Computed values

We ran GGA-PBE on ordered W$_{0.5}$Mo$_{0.5}$O$_{3}$ (space group No. 85) ((001) in-plane biaxial strain of +1%) and found that its total energy per atom referenced to zero strain is 0.591 meV per atom and its average in-plane stress (tensile positive) is 1.039 GPa.

When PtH4 (space group I41md) (+2% biaxial strain in the (001) plane) is calculated with PET-OMAD-S (machine-learned potential), the total energy per atom referenced to zero strain is 1.176 meV per atom and the average in-plane stress (tensile positive) is 1.189 GPa.

We ran DFT-LDA on WTi$_{3}$O$_{8}$ (space group No. 12) ((001) in-plane biaxial strain of +2%) (remark: doubtful) and found that its total energy per atom referenced to zero strain is 7.219 meV per atom and its average in-plane stress (tensile positive) is 5.764 GPa.

We ran GGA-PBE on ordered In$_{0.5}$Ga$_{0.5}$P (space group No. 156) ((0001) in-plane biaxial strain of +1.6%) and found that its total energy per atom referenced to zero strain is 5.134 meV per atom and its average in-plane stress (tensile positive) is 2.193 GPa.

We ran GGA-PBE on InGaO$_{3}$ (space group No. 148) (under uniaxial strain of -3% in the [11-20] direction) and found that its total energy per atom referenced to zero strain is 6.625 meV per atom and its uniaxial stress (tension positive) is -5.812 GPa.

We ran PET-OMat-S (machine-learned potential) on ZrGeSi2O8 (space group P2/m) (+2% biaxial strain in the (100) plane, other dimensions held) and found that its total energy per atom referenced to zero strain is 13.21 meV per atom and its average in-plane stress (tensile positive) is 10.47 GPa.

When In2AsSb (space group C222) (-1.5% uniaxial strain along [100]) is calculated with PET-OMat-S (machine-learned potential), the total energy per atom referenced to zero strain is 2.719 meV per atom and the uniaxial stress (tension positive) is -2.245 GPa.

We ran SevenNet-0 (machine-learned potential) on ordered Ge$_{0.375}$Si$_{0.625}$ (space group No. 25) (+4.5% biaxial strain in (001), no Poisson relaxation) and found that its total energy per atom referenced to zero strain is 43.39 meV per atom and its average in-plane stress (tensile positive) is 6.502 GPa.